Computed values

According to revPBE, a hexagonal-diamond Ge(112̄0) slab (16.2 Å layer with hydrogen surface passivation) has an electron affinity of 3.8 eV.
As measured, Al2O3 (phase not stated) has an electron affinity of 1.92 eV. At the PBE level, the (11-20) surface of Al2O3 (R3m) (6.1 Å film) shows an electron affinity of 2.8 eV.
According to PBE0@PBE, a free-standing 2D crystal of WSSe (Pm, monoclinic) (2 layers thick) (remark: doubtful) has an electron affinity of 3.1 eV.
At the LDA level, a sheet of I-Cu2WS4 (I-42m) (1 layer) shows an electron affinity of 4.3 eV.